In2Al5As4Bi3 (space group R3m), -0.8% uniaxial strain along [1-100] by PBEsol -> volume 27.9 Å³/atom
ordered Cd0.4Zn0.6S0.4Te0.6 (space group R3m, No. 160), +0.8% biaxial strain in the (0001) plane by Stillinger-Weber (force field) -> energy relative to the unstrained cell 1.241 meV/atom, mean in-plane stress, positive in tension 0.905 GPa
InSbTe2Se (space group P2_1/m, No. 11) by rVV10 -> highest zone-centre vibration of the computed cell 197.1 cm⁻¹
TaRhAuMn (space group I-4m2), on the lattice of TaRhNiMn by optB88-vdW -> theoretical band gap 0.00 eV